Simulation summary

Formula; Case; Theory; Remark; Highest minimum-to-saddle barrier [eV]; ETS relative to separated reactants [eV]; ΔE‡_rev (referenced to an intermediate) [eV]
α-cristobalite SiO₂(101) with 4.9 Q3 silanols (single Si-OH) per nm²; reaction O-H* + Co(MeCp)2 → O-Co(MeCp)* + MeCpH (first ligand exchange), 1.63 nm² cell; HSE06-D3(BJ)//r2SCAN+rVV10 with a ωB97M-V cluster correction; "r2SCAN+rVV10 missed its lab check on barriers; a spin crossing wasn't calculated"; 1.47; 0.56; 0.22